HCO* → CH* + O* on Mo(321) by RPBE//rev-vdW-DF2 → activation barrier from the adsorbed reactant 0.23 eV